First-principles data

When Ge on Al's site next to Zn on Al's site in wurtzite AlN in P63mc (charge -1, spin 1/2, about C1 symmetry, nucleus: N with 3 Al at 1.87 to 1.89 Å and 1 Ge at 2.00 Å, 2.0 Å from the atom with the most spin) is calculated with DD-PBE0 on HSE06 geometries (remark: this charge is never the stable one), the ¹⁴N isotropic hyperfine coupling constant is 72.1 MHz, the ¹⁴N anisotropic hyperfine constant b (A∥ = a + 2b) is 5.37 MHz, the quadrupolar coupling constant CQ for nitrogen-14 is 1.42 MHz and the Voronoi atomic spin population ρ is 0.129 electrons.